Within r²SCAN+rVV10, an orthorhombic (Pca2_1) Hf0.5Zr0.5O2(001) ferroelectric capacitor with C-terminated TiC(111) electrodes at zero bias (8 cation planes thick, ordered alloy, rock-salt TiC strained to fit the film, single domain, polarization counted from cubic fluorite, at the interface that the polarization points away from) (remark: not checked against measurements; an electrode reconstructed; an interface reacted) is found to have a number of contacts per unit area between film Hf and electrode C atoms of 12.6 per nm², a minimum d(Hf–C) across the interface (film Hf, electrode C) of 2.28 Å, an average Hf(film)–C(electrode) contact distance of 2.59 Å, a number of contacts per unit area between film Zr and electrode C atoms of 13.9 per nm², a minimum d(Zr–C) across the interface (film Zr, electrode C) of 2.33 Å and an average Zr(film)–C(electrode) contact distance of 2.67 Å.